First-principles data

crystal; symmetry; theory; remark; bulk-to-shear modulus ratio; speed of longitudinal sound waves [km/s]; vt [km/s]; Debye sound velocity vD [km/s]; T_Debye [K]; minimum lattice thermal conductivity [W m-1 K-1]
tetragonal CdY2Ge2; P4/mbm, no. 127; r²SCAN; metallic, and in good metals electrons carry most of the heat; 1.54; 4.82; 2.84; 3.15; 333; 0.74